Calculated properties

According to DFT-r2SCAN, CrReS4 in P2/m (remark: doubtful: it includes the strain energy of another functional's geometry) has a formation enthalpy of -0.5 eV/atom. At the MACE-MPA-0 (machine-learned potential) level, Sn2CGe in Pmn21 shows a formation enthalpy of 0.5 eV/atom.